Simulation summary

| formula | space group | case | method | remark | result |
|---|---|---|---|---|---|
| PbZr<sub>2</sub>C MAX phase | - | neutral Pb vacancy (VPb), 32-atom cell | r²SCAN+SOC | - | density of states within about 0.4 eV of the Fermi level 0.445 states/eV per atom |
| Ga<sub>2</sub>Zr<sub>5</sub>Sb | Fmmm, no. 69 | neutral Ga-on-Zr antisite (GaZr) (11-fold site), 32-atom cell | AM05 | - | density of states within about 0.4 eV of the Fermi level 1.032 states/eV per atom |
| Y<sub>3</sub>MgSr<sub>3</sub>S<sub>8</sub> | R-3m, no. 166 | Se substitutional on S (SeS) (6-fold site), 1 in 16 | r²SCAN | - | density of states within about 0.4 eV of the Fermi level 0.195 states/eV per atom |
| AuAg<sub>2</sub>NTe<sub>4</sub> | P-42<sub>1</sub>m, no. 113 | - | r²SCAN | - | density of states within about 0.4 eV of the Fermi level 0.484 states/eV per atom |
| Al<sub>2</sub>PtHf<sub>6</sub> | P-62m, no. 189 | Ge substitutional on Al (GeAl), 1 in 6 | PBEsol | - | density of states within about 0.4 eV of the Fermi level 0.814 states/eV per atom |
| Zn<sub>2</sub>Pt<sub>4</sub>MgGe | P4/mmm, no. 123 | Ni substitutional on Zn (NiZn) (next to 4 Ge and 8 Pt), 12.5% Ni | PBEsol | - | density of states within about 0.4 eV of the Fermi level 0.276 states/eV per atom |
| B2 RuSi | - | Cd substitutional on Si (CdSi), 1 in 16 | HSE06 | - | density of states within about 0.4 eV of the Fermi level 0.129 states/eV per atom |
| InZn<sub>2</sub>La<sub>4</sub> | R-3m, no. 166 | - | vdW-DF2 | - | density of states within about 0.4 eV of the Fermi level 1.118 states/eV per atom |
| hexagonal Ti<sub>5</sub>Si<sub>3</sub> | - | Fe substitutional on Si (FeSi), 1 in 12 | SOGGA11 | - | density of states within about 0.4 eV of the Fermi level 0.906 states/eV per atom |
| ScZr2InN | P4/mmm | neutral O interstitial, 30-atom cell | PBEsol | - | density of states within about 0.4 eV of the Fermi level 0.591 states/eV per atom |
| Pt<sub>2</sub>LaGe | Pnma, no. 62 | - | optB88-vdW | - | density of states within about 0.4 eV of the Fermi level 0.362 states/eV per atom |
| Ga<sub>3</sub>Zn<sub>4</sub>Ba<sub>2</sub>Ge | C222, no. 21 | neutral Ga-on-Zn antisite (GaZn) (site 1 of 3), 30-atom cell | HSE06 | - | density of states within about 0.4 eV of the Fermi level 0.344 states/eV per atom |
| Al<sub>4</sub>CuIr<sub>3</sub> | P4/mmm, no. 123 | neutral Ir vacancy (VIr) (site 1 of 2), 32-atom cell | r²SCAN | - | density of states within about 0.4 eV of the Fermi level 0.227 states/eV per atom |
| Pt<sub>5</sub>Se<sub>8</sub>Te<sub>2</sub> | P-3m1, no. 164 | P substitutional on Se (PSe) (site 3 of 4), 1 in 24 | HSE06+D3(BJ) | - | density of states within about 0.4 eV of the Fermi level 0.203 states/eV per atom |
| InPt<sub>3</sub> | C2/m, no. 12 | neutral interstitial H (H<sub>i</sub>), 32-atom cell | r²SCAN | - | density of states within about 0.4 eV of the Fermi level 0.558 states/eV per atom |
| NiCo<sub>2</sub>Ru | P4/mmm, no. 123 | Au substitutional on Ru (AuRu), 25% Au | N12 | - | density of states within about 0.4 eV of the Fermi level 1.523 states/eV per atom; spin polarisation near the Fermi level -15.73 %; net spin moment of the cell 15.48 μB; largest spin moment on one atom 1.443 μB |
| Ir<sub>6</sub>VTi<sub>5</sub> | Immm, no. 71 | - | MS1 | - | density of states within about 0.4 eV of the Fermi level 0.592 states/eV per atom |
| HfZr6N7 | I4/mmm | - | TM | - | density of states within about 0.4 eV of the Fermi level 0.325 states/eV per atom |
| NiPt<sub>2</sub>Co | Cm, no. 8 | Cu substitutional on Ni (CuNi) (site 3 of 3), 1 in 12 | PBEsol | doubtful: it relaxed to a cell whose proportions differ from the given one's by over 8% | density of states within about 0.4 eV of the Fermi level 1.260 states/eV per atom; spin polarisation near the Fermi level -43.66 %; net spin moment of the cell 38.55 μB; largest spin moment on one atom 1.942 μB |
| Mo<sub>2</sub>NbTaS<sub>8</sub> | Pmm2, no. 25 | - | OFR2 | - | density of states within about 0.4 eV of the Fermi level 0.366 states/eV per atom |
| AlCuPtIr | F-43m, no. 216 | neutral Pt vacancy (VPt), 32-atom cell | PBEsol | - | density of states within about 0.4 eV of the Fermi level 0.473 states/eV per atom |
| Mo<sub>2</sub>NbHf<sub>3</sub>N<sub>6</sub> | R3, no. 146 | Ta substitutional on Nb (TaNb), 1 in 4 | PBEsol | - | density of states within about 0.4 eV of the Fermi level 0.265 states/eV per atom |
| Al<sub>7</sub>Ag | R-3m, no. 166 | neutral Al vacancy (VAl) (site 2 of 4), 32-atom cell | r²SCAN | - | density of states within about 0.4 eV of the Fermi level 0.356 states/eV per atom |
| Ga<sub>2</sub>PtMgSr | C2, no. 5 | Ba substitutional on Sr (BaSr), 1 in 5 | HSE06 | - | density of states within about 0.4 eV of the Fermi level 0.414 states/eV per atom |